Computed values

1. trigonal Zn2SnF6 (P-31m, No. 162): r2SCAN shear modulus 22.9 GPa, Young's modulus (Y) 62.6 GPa, Poisson ratio 0.36, crystallographic density Dx 4.80 g cm⁻³, bulk modulus B 74.0 GPa, Ranganathan–Ostoja-Starzewski anisotropy index 1.2
2. tetragonal Y2CoCdC (P4/mmm, No. 123): r2SCAN reflectivity at 450 nm 48 %, reflectivity at 550 nm 49 %, reflectivity at 633 nm 46 %, reflectivity at 650 nm 46 %
3. CsAgTcBr6 (P312): r2SCAN+rVV10 volume per atom 37.1 Å3/atom
4. monoclinic MgIn3Ga2 (C2/m, No. 12): r2SCAN ρλ product along the least favorable axis 15.6 ×10⁻¹⁶ Ω m²
5. triclinic Mg4MnN4 (P-1, No. 2): r2SCAN electron band mass 1.80 m₀
6. orthorhombic Cu6Ga6Sn (Immm, No. 71): r2SCAN CIE L* 90, a* -1, CIE b* 1, CIELAB chroma C* 2
7. monoclinic Rb2Cd2TeO6 (C2/m, No. 12): r2SCAN avg. Bader vol. (Rb) 24.2 Å3, avg. Bader vol. (Cd) 15.2 Å3, avg. Bader vol. (Te) 8.9 Å3, avg. Bader vol. (O) 15.0 Å3
8. monoclinic ThCN (C2/m, No. 12): r2SCAN theoretical hydrostatic deformation potential of the lowest direct gap (dE/d ln V) 12.4 eV, bulk modulus B 94.2 GPa